{"compound": "C15H15BrN4", "space_group": "P21/m", "method": "r2SCAN+SOC", "r2SCAN Eg w/ SOC [eV]": 2.90}
{"compound": "Sc6SiBi2", "space_group": "P-62m, #189", "method": "DFT-r2SCAN", "⟨q_Bader⟩(Sc) [e]": 1.24, "⟨q_Bader⟩(Si) [e]": -3.09, "⟨q_Bader⟩(Bi) [e]": -2.16}
{"compound": "Au2PtY", "space_group": "Cmcm, #63", "method": "DFT-r2SCAN", "interband imaginary permittivity ε″ at 3 eV": 11, "interband imaginary permittivity ε″ at 5 eV": 7.3}
{"compound": "Y2InAs", "space_group": "Cmcm", "method": "r2SCAN+rVV10", "orbital-resolved DOS at EF for Y 4d (eV⁻¹ per Y atom)": 0.80, "orbital-resolved DOS at EF for In 5s (eV⁻¹ per In atom)": 0.019, "orbital-resolved DOS at EF for In 5p (eV⁻¹ per In atom)": 0.40, "orbital-resolved DOS at EF for As 4s (eV⁻¹ per As atom)": 0.001, "orbital-resolved DOS at EF for As 4p (eV⁻¹ per As atom)": 0.053}
{"compound": "Cu12Ba4Rb6Se13", "space_group": "Im-3, #204", "method": "r2SCAN+rVV10", "incompressibility [GPa]": 38}
{"compound": "Al2MnI4Br4", "space_group": "C2/m, #12", "method": "r2SCAN+U+rVV10", "calculated VBM–CBM gap [eV]": 3.3}
{"compound": "Al4Fe8C", "space_group": "Pmm2, #25", "method": "DFT-r2SCAN", "nearest-neighbour bond length d(Fe–C) [Å]": 1.85, "nearest-neighbour bond length d(Al–C) [Å]": 2.03, "nearest-neighbour bond length d(Fe–Al) [Å]": 2.47, "shortest Fe–Fe distance [Å]": 2.52}
{"compound": "Y2BiO2", "space_group": "I4/mmm", "method": "DFT-r2SCAN", "Re εr at 633 nm wavelength": 0.38, "Im(ε) at 633 nm": 0.43}